Task: estimate the r²SCAN with HSE06 band edges result for a V_Al center in indium aluminum nitride (InAl7N8) (Cm) (Wyckoff 2a, (x, y, z) = (0.09, 0, 0.67), μi fixed by the compound's decomposition products).
Answer: E_f(q = +2, EF = E_VBM) 4.97 eV, E_f(q = -2, EF = E_VBM) 10.19 eV and E_f(q = -3, EF = E_VBM) 13.06 eV

Task: estimate the r²SCAN with HSE06 band edges result for an In_Ti center in indium titanium oxide (In2Ti2O7) (C2/m) (growth conditions giving the lowest defect formation energy).
Answer: E_f(q = +3, EF = E_VBM) 0.04 eV, E_f(q = +2, EF = E_VBM) -0.31 eV and E_f(q = -1, EF = E_VBM) 3.88 eV